Simulation summary

With DFT (r2SCAN), we obtain for AgPbCu₂Pd₃O₈ (#12) (element: O) an average binding energy of interstitial O of 0.04 eV atom⁻¹, a volumetric strain ΔV/V0 due to filling with O of 0.5 % and a number of O atoms inserted per formula unit of 2.